DFT results

Q: What does harmonic transition-state theory on r2SCAN+rVV10//rev-vdW-DF2 give for the reaction NbH3(cyclo[CCHCHCHCH])(Cp)* → NbH3(Cp)* + cyclo[CCHCHCHCH]* on Si-terminated NbSi2(10-12) (remark: the same calculation in rev-vdW-DF2 missed its lab check on barriers)?
A: The log10 of the forward rate constant in s⁻¹ (200 °C) is -0.6, the log10 of the forward rate constant in s⁻¹ (300 °C) is 2.0 and the log10 of the forward rate constant in s⁻¹ (400 °C) is 3.8.

Q: What does HSE06 give for the B_C-B_C associate in zinc-blende silicon carbide (ground-state configuration in each charge state) (remark: not checked against measurements)?
A: The relaxation volume (charge +1, Fermi level at the valence band top) is 8.4 Å³, the relaxation volume (charge +1, Fermi level at the conduction band bottom) is 7.9 Å³, the slope of the formation energy with tensile biaxial strain in the (001) plane (charge +1, Fermi level at the valence band top, minimum over orientations) is -208 meV/%, the slope of the formation energy with tensile biaxial strain in the (001) plane (charge +1, Fermi level at the valence band top, maximum over orientations) is -66 meV/%, the slope of the formation energy with tensile strain under uniaxial stress along [110] (charge +1, Fermi level at the valence band top, minimum over orientations) is -158 meV/% and the slope of the formation energy with tensile strain under uniaxial stress along [110] (charge +1, Fermi level at the valence band top, maximum over orientations) is 88 meV/%.

Task: estimate the ωB97M-V/SMD//B3LYP-D4 result for the wet-etch step in which aqueous NH₂O⁻ cleaves the Ge-H bond of the Ge cluster model GeH(GeH₃)₂-H (explicit solvation by 3 extra waters, 1 molar etchant, direct channel, not via an adduct) (remark: this method missed its lab check; the change with temperature is unreliable; ωB97M-V's barriers for Ge and SiGe are far above those from measured etch rates).
Answer: Gibbs energy barrier at 80 °C (largest rise from the reactants or any minimum reached first) 135.5 kJ/mol and log10 of the Eyring rate per bond in s⁻¹ (80 °C, 1 mol/L of etchant) -7.2

Q: What does DD-PBE0 on HSE06 geometries give for the Va_Si-As_Si associate in quartz (silicon dioxide) (P3₂21, No. 154) (charge 0, spin 1/2, about C1 symmetry, nucleus: Si with 4 O at 1.61 to 1.62 Å, 3.12 Å from the atom with the most spin) (remark: the isotropic part lacks core polarization)?
A: The isotropic ²⁹Si hyperfine coupling a is 0.06 MHz and the axial ²⁹Si hyperfine coupling b (A∥ = a + 2b) is -0.43 MHz.

Q: What does LDA on r2SCAN+rVV10 geometries give for a substrate-free ZrO₂ film with a thickness of 8 cation layers, cut parallel to the (101) plane of the polar Pca21 crystal (polar axis: c, cell area: 37 Å², adsorbed H₂O: 2 per face, H⁺ moved from positive to negative face: 1) (remark: not checked against measurements)?
A: The surface energy (mean of both faces, relative to the crystal and free H2O at 0 K) is 0.13 J/m², the energy relative to the bulk monoclinic (P21/c) phase and free H2O at 0 K is 77.7 meV per cation, the energy of the crystal that it was cut from relative to the bulk monoclinic (P21/c) phase is 40.1 meV per cation and the energy change from the bare film (per cell, taking up H2O, negative if favorable) is -8.762 eV.

Task: estimate the HSE06 on r2SCAN geometries result for an H atom (neighbours In at 1.76 Å (which has 4 O), In at 2.13 Å (5 O); nearest O at 2.84 and 2.86 Å) at interstitial H (charge -1; as H on metal; nearest metals In at 1.8 Å, In at 2.1 Å, Ga at 2.9 Å, In at 3.6 Å and In at 3.7 Å) in amorphous In-Ga-Zn-O (In:Ga:Zn = 10:1:1) (remark: such values missed their lab check, which had only other elements; a learned potential made the glass; usually not the lowest form at this charge).
Answer: quadrupole coupling C_Q of ²H 0.056 MHz and field-gradient asymmetry η 0.36

Task: estimate the r2SCAN result for an O atom (bonded to 3 In and 1 Ga at 1.86 to 2.23 Å) in amorphous InGaZnO4 (cooled at 270 K/ps) (defect-free, quenched sample 1) (remark: such values missed their lab check; a learned potential made the glass).
Answer: quadrupole coupling C_Q of ¹⁷O 1.80 MHz and field-gradient asymmetry η 0.67

Task: estimate the ωB97M-V/SMD//B3LYP-D4 with no outer waters result for [Si(C₆H₆O₇)(OH)₂(H₂O)] (solvent: water) (trigonal bipyramidal, singlet, ligand bound by 1 alcohol O and 1 carboxyl O, protonated at carboxyl O ×2; ligand, in any protonation state: citrate).
Answer: intrinsic atomic orbital charge on Si 1.89 e, intrinsic atomic orbital charge on the citrate ligand -1.17 e, mean intrinsic atomic orbital charge per hydroxide ligand -0.49 e, intrinsic atomic orbital charge on the water ligand 0.25 e and intrinsic atomic orbital charge on the most positive H 0.458 e

Q: What does PBEsol on HSE06 geometries give for Fe on Al's site in alpha-Al2O3 (R-3c) (charge +1, spin 1, about C1 symmetry, nucleus: Al with 6 O at 1.84 to 1.99 Å, 2.81 Å from the atom with the most spin)?
A: The quadrupole coupling eQVzz/h of ²⁷Al is -1.97 MHz and the net spin on the atom (in its Voronoi cell) is 0.004 electrons.

Q: What does scalar-relativistic r2SCAN give for an isolated neutral Zn–Lu atom pair (lowest-energy spin-unrestricted solution found)?
A: The net number of unpaired spins (0.35 Å apart) is 3, the net number of unpaired spins (0.4 Å apart) is 3, the net number of unpaired spins (0.45 Å apart) is 3, the net number of unpaired spins (0.5 Å apart) is 3, the net number of unpaired spins (0.6 Å apart) is 5 and the net number of unpaired spins (0.7 Å apart) is 5.

Q: What does HSE06 ΔSCF on r2SCAN+rVV10 geometries give for an O atom (bonded to C, and to Si of the surface) of intact adsorbed acetone on unpassivated silicon (100) in the p(2×2) tilted-dimer structure (adsorbate coverage of 0.85 per nm²)?
A: The core-level O 1s binding energy (from the vacuum level of the adsorbate-free surface, calibrated to one measured line) is 535.85 eV.

Task: estimate the rev-vdW-DF2 result for Mo(NH2)I3 adsorbed on Mo/N-terminated β-Mo2N(001) (remark: the program warned about an electronic state; close to its periodic image, so may depend on the cell's size; some starts fell apart, so it may be short-lived).
Answer: shortest bond from adsorbate Mo to surface N 2.13 Å, shortest bond from adsorbate Mo to surface Mo 2.26 Å, shortest bond from adsorbate I to surface Mo 2.85 Å, shortest bond from adsorbate N to surface Mo 2.15 Å, longest Mo-I bond length within the adsorbate 3.08 Å and Mo-N bond length within the adsorbate 2.17 Å

Task: estimate the scalar-relativistic CCSD(T) result for an isolated pair of neutral Na and Ni atoms (lowest electronic state found, relative to the separate atoms) (remark: not checked against measurements).
Answer: interaction energy (0.45 Å apart) 822.8 eV, interaction energy (0.5 Å apart) 599.8 eV, interaction energy (0.6 Å apart) 340.8 eV, interaction energy (0.7 Å apart) 206.8 eV, interaction energy (0.8 Å apart) 128.1 eV and interaction energy (0.9 Å apart) 78.40 eV

Task: estimate the r2SCAN-D4/SMD//B3LYP-D4 with no outer waters result for the aqueous conversion of [Ru(C7H3NO4)(H2O)3]⁺ (distorted octahedral, doublet, ligand bound by 2 carboxyl O and 1 ring N) to [Ru(C7H3NO4)(H2O)4]⁺ (octahedral, doublet, ligand bound by 1 carboxyl O and 1 ring N) (balanced by liquid water; ligand, in any protonation state: dipicolinate) (remark: not checked against measurements).
Answer: standard Gibbs energy change at 25 °C 30.1 kJ/mol

Task: estimate the RPBE on r2SCAN geometries result for Al on Ta's site in amorphous Ta50Si20N30 (mean over sites) (remark: not checked against measurements; a learned potential made the glass; sites were chosen for an easy hop of the host's atom).
Answer: binding energy to a neighbouring Ta vacancy (positive if they attract) 0.10 eV

Task: estimate the HSE06 result for H interstitial near the amorphous HfO₂/amorphous In₃GaZn₂O₈ interface (d = 0.1 Å from interface 2 into a-HfO₂, bonding: 1 O (q = +1), 1 Hf + 1 In (q = -1)) (remark: one site in one model; shallow levels aren't counted).
Answer: stable charge across the gap of amorphous In3GaZn2O8 1 e

Task: estimate the PBE0-D3(BJ) on r2SCAN+rVV10 geometries result for one He atom in a-Ta₂O₅ (lowest-energy site in one cell, centered 2.79 Å from the nearest atom of the pristine glass, shortest contact He–O 2.80 Å) (remark: not checked against measurements; a learned potential made the glass).
Answer: solution energy (from the free gas, negative if bound) -0.03 eV

Task: estimate the r2SCAN result for (111) cleavage with Zr replacing Al atoms at the fracture plane in aluminum (Al) (Fm3̄m, No. 225) (zirconium sheet concentration 3.63/nm², equivalent to 1 in every 4 primitive planar cells, neutral supercell, split at an interlayer distance of 2.30 Å).
Answer: traction (at a rigid opening of 0.25 Å) 10.9 GPa, traction (at a rigid opening of 0.45 Å) 13.9 GPa, traction (at a rigid opening of 0.52 Å) 14.1 GPa, traction (at a rigid opening of 0.65 Å) 13.7 GPa, traction (at a rigid opening of 0.9 Å) 11.6 GPa and traction (at a rigid opening of 1.4 Å) 7.26 GPa

Task: estimate the HSE06 result for Ga_Ti in rutile titania (charge 0, spin 1/2, about C1 symmetry, nucleus: O with 3 Ti at 1.92 to 2.04 Å, 2.74 Å from the atom with the most spin, mean of 2 alike).
Answer: net p spin on the atom (in its PAW sphere) 0.018 electrons

Task: estimate the LAK on r2SCAN geometries result for an H atom (of a hydroxyl; nearest O at 0.966 and 2.08 Å; its O has Ga at 1.84 Å (which has 4 O), In at 2.21 Å (6 O)) at interstitial H (charge -1; as a hydroxyl; nearest metals Ga at 2.3 Å, In at 2.7 Å, In at 2.7 Å, Zn at 3.1 Å and In at 3.2 Å) in amorphous In-Ga-Zn-O (In:Ga:Zn = 3:1:2) (remark: such values missed their lab check, which had only other elements; a learned potential made the glass; metals trap two of the electrons, and in HSE06 such forms are almost never as stable as charge +1; includes a lasting rearrangement of the glass).
Answer: quadrupole coupling C_Q of ²H 0.295 MHz and field-gradient asymmetry η 0.04

Q: What does r2SCAN+rVV10 with spin–orbit coupling give for a vacancy on the Se site of free-standing puckered single-layer GeSe (remark: such values missed their lab check)?
A: The transition level above valence band (+1/0) is -0.11 eV, the transition level below conduction band (+1/0) is 1.68 eV, the transition level relative to the vacuum level (+1/0) is -5.08 eV, the transition level above valence band (0/-1) is 1.07 eV, the transition level below conduction band (0/-1) is 0.50 eV and the transition level relative to the vacuum level (0/-1) is -3.90 eV.

Task: estimate the PBEsol result for zincblende Al₀.₈₃Sc₀.₁₇N with 2.08% In cation substitution (fully relaxed, single Al₃₉Sc₈InN₄₈ SQS) (remark: not checked against measurements).
Answer: energy relative to the wurtzite phase 65.3 meV per formula unit

Q: What does HSE06 give for Oᵢ in monoclinic hafnium dioxide (P2₁/c, No. 14) (charge -1, spin 1/2, about C1 symmetry, nucleus: O with 3 Hf at 2.05 to 2.10 Å, 4.44 Å from the atom with the most spin) (remark: this charge is never the stable one)?
A: The isotropic ¹⁷O hyperfine coupling a is -4.91 MHz, the axial ¹⁷O hyperfine coupling b (A∥ = a + 2b) is -2.92 MHz, the quadrupole coupling eQVzz/h of ¹⁷O is -0.86 MHz, the field-gradient asymmetry η is 0.84, the net spin on the atom (in its Voronoi cell) is 0.016 electrons and the net s spin on the atom (in its PAW sphere) is 0.001 electrons.

Task: estimate the PBEsol result for Cu_Ta in θ-tantalum mononitride (P6̄m2, No. 187) (remark: not checked against measurements).
Answer: lowest principal value of the elastic dipole (positive if it expands the crystal) -12.2 eV, middle principal value of the elastic dipole (positive if it expands the crystal) -0.1 eV and highest principal value of the elastic dipole (positive if it expands the crystal) -0.1 eV